First-principles data

compound	symmetry	functional	calculated band gap [eV]
ordered W0.5Mo0.5Te2	Pmc2_1, No. 26	HSE06 hybrid DFT	1.16